Calculations on GaMn₄V₃ in R3 with r2SCAN yield a cell volume per atom of 13.7 Å3/atom.
Calculations on B₂P₂Zr in P-6m2 with HSE06 yield a computed bandgap energy of 0.00 eV.
With r2SCAN, we obtain for cobalt diarsenide in Pnnm a net spin moment of 0.00 μ_B/atom.
Calculations on Al₂PdPt₄Y in I4/mmm with r2SCAN yield a net spin moment of 0.00 μ_B/atom.